{"compound": "Rh10SnPb", "space_group": "C2/m", "system": "-1% uniaxial strain along [100]", "method": "PBEsol", "frequency of the lowest Γ-point optical mode (negative values denote imaginary frequencies) [cm^-1]": 72.72}
{"compound": "Co2YP2", "space_group": "I4/mmm", "system": "-0.8% (100) biaxial strain", "method": "r2SCAN", "magnetic moment [μB/atom]": 0.3}
{"compound": "Al3Au2", "space_group": "P-3m1", "method": "r2SCAN-L", "cell volume per atom [Å3/atom]": 18}
{"compound": "BaCa2Te3", "space_group": "P-3m1", "method": "PBEsol", "average electron effective mass [mₑ]": 0.34}